We ran r²SCAN+rVV10 on Rb3TlW2S8 (P-3m1) and found that its mean electron mass is 1.20 m_e.
When Fr2KYBr6 (francium potassium yttrium bromide) (Fm-3m, No. 225) is calculated with r²SCAN+rVV10, the mean electron mass is 1.50 m_e.
When C2HO2Cl3 (P2_1/c, No. 14) is calculated with r²SCAN+rVV10, the mean electron mass is 12.00 m_e.
We ran r²SCAN+U on Mg3NiO4 (magnesium nickel oxide) (Cmmm, No. 65) and found that its mean electron mass is 4.20 m_e.
We ran r²SCAN+rVV10 on CsRbKSb (cesium rubidium potassium antimonide) (P-3m1, No. 164) and found that its mean electron mass is 0.20 m_e.
We ran r²SCAN+rVV10 on VNaP2Se6 (C2, No. 5) and found that its mean electron mass is 2.80 m_e.
We ran r²SCAN+rVV10 on Sr5Sb2O2 (Ima2, No. 46) and found that its mean electron mass is 0.44 m_e.
When SrZr4N6 (strontium zirconium nitride) (Cmcm, No. 63) is calculated with r2SCAN, the mean electron mass is 0.85 m_e.
When Na3PO4·3H2O (R3, No. 146) is calculated with r2SCAN, the mean electron mass is 0.49 m_e.
When Zn2TaMoO6 (zinc tantalum molybdenum oxide) (P2_1/m, No. 11) is calculated with r²SCAN+U, the mean electron mass is 1.20 m_e.
We ran r2SCAN on CaGeWO6 (P-31c, No. 163) and found that its mean electron mass is 1.00 m_e.
We ran r²SCAN+rVV10 on C12H5Cl5 (P-1, No. 2) and found that its mean electron mass is 2.60 m_e.
When YSe3 (yttrium selenide) (C2, No. 5) is calculated with r²SCAN+rVV10, the mean electron mass is 0.69 m_e.
We ran r2SCAN on MgCdO2 (magnesium cadmium oxide) (Cm, No. 8) and found that its mean electron mass is 0.28 m_e.
We ran r²SCAN+rVV10 on NaCeBr4 (sodium cerium bromide) (C2/m, No. 12) and found that its mean electron mass is 25.00 m_e.
We ran r²SCAN+rVV10 on C5H5Ag2Cl2NS (P2_1/c, No. 14) and found that its mean electron mass is 6.20 m_e.
When CdAg2SiSe2S2 (Fmm2, No. 42) is calculated with r2SCAN, the mean electron mass is 0.18 m_e.
When SrIrSiO6 (P312) is calculated with r2SCAN, the mean electron mass is 2.30 m_e.
When TlPuSe2 (thallium plutonium selenide) (R-3m, No. 166) is calculated with r²SCAN+rVV10, the mean electron mass is 12.00 m_e.
When CaLa2ZrO6 (calcium lanthanum zirconium oxide) (R3, No. 146) is calculated with r2SCAN, the mean electron mass is 8.70 m_e.
When Na3LiPa2Te6 (sodium lithium protactinium telluride) (C2/m, No. 12) is calculated with r²SCAN+rVV10, the mean electron mass is 9.80 m_e.
We ran r2SCAN on Zn2DyGdAs2O2 (P4mm, No. 99) and found that its mean electron mass is 0.40 m_e.
We ran r²SCAN+rVV10 on Sr2TeSe (P4/mmm, No. 123) and found that its mean electron mass is 0.37 m_e.
When Na3LiAg4Cl8 (R-3m) is calculated with r2SCAN, the mean electron mass is 0.39 m_e.